Simulation summary

MnSbS2Br (C2/m) by DFT (LDA) -> maximum atom-resolved spin moment 4.648 μ_B
Ag₂CrO₂(101̄0) (P3̄m1), 10.1 Å slab by DFT-HSE06 -> electronic DOS in a window of about ±0.2 eV centered on the Fermi energy 0.108 states/eV per atom, spin polarization near the Fermi level 61.01 %, maximum atom-resolved spin moment 2.601 μ_B